When the PtAu₄Ag₄ (100) surface (I4/mmm) (d_slab = 8.5 Å) is calculated with hybrid DFT (HSE06), the calculated band-gap energy is 0.0 eV.
We ran hybrid DFT (HSE06) on a sheet of ZrSeTe and found that its calculated max. energy gap near E_F is 0.453 eV and its calculated occupied-unoccupied gap is 0.453 eV.
We ran DFT (PBEsol) on the Rb₂CoO₃ (001) surface (Cmce) (d_slab = 13.0 Å) (remark: not the ground state) and found that its largest local magnetic moment (spin contribution) is 1.954 Bohr magnetons.
We ran hybrid DFT (HSE06) on CaFeNiAs₂ (I-4m2) (remark: not the ground state; doubtful: it includes the strain energy of another functional's geometry) and found that its E_form is -0.6 eV atom⁻¹.
We ran r2SCAN+rVV10 on the TaRuFeAl (110) surface (F-43m) (d_slab = 12.7 Å) (remark: doubtful: the cells may be in different spin or electronic states, so their differences needn't come from the stated change) and found that its work function φ is 4.7 eV.
We ran v2-sregTM on a (100) surface slab of NbPd (approximately 9 Å thick, indexed in the ordered unit cell, with Hf on the outermost Nb sites) and found that its work function φ is 4.3 eV.
We ran MACE-MPA-0 (machine-learned potential) on V₁₀Ge₇ (P-31m) and found that its C44 is 68.34 GPa and its polycrystalline Poisson's ratio ν (Hill average) is 0.286.
We ran DFT (r2SCAN) on neutral Co on the Nb site (Co_Nb) in NbCoTe₂ (P3m1) (supercell size: 36 atoms) and found that its total magnetization of the cell is 4.001 Bohr magnetons and its largest local magnetic moment (spin contribution) is 2.107 Bohr magnetons.
When Sn replacing Al (Sn_Al) in SrAlSi₂ (P-3m1) (5.56% Sn substitution) is calculated with hybrid DFT (HSE06), the density of states within about 0.4 eV of the Fermi energy is 0.122 states/eV per atom.
We ran PET-OMAD-S (machine-learned potential) on CaMgAgGa (F-43m) and found that its bulk modulus B is 48 GPa.
We ran r2SCAN+SOC on the (110) surface of Sr2CaBN3 (P4/mmm) (13.0 Å film) and found that its calculated band-gap energy is 1.3 eV.
We ran r2SCAN+rVV10 on In₈AlGaP₆Sb₄ (C2) (remark: doubtful: it includes the strain energy of another functional's geometry) and found that its ΔH_mix relative to In₄AlP₃Sb₂ (Imm2) and In₄GaP₃Sb₂ (Imm2) is 0.326 meV/atom.